Calculated properties

When Ga on In's site with added H near the interface of amorphous HfO2 on amorphous In2O3 (3.1 Å into the amorphous In2O3 from interface 1) is calculated with hybrid DFT (HSE06) (remark: one site in one model; this method missed its lab check), the isotropic O-17 hyperfine coupling of the atom with the most spin (charge state +2) is -37.0 MHz.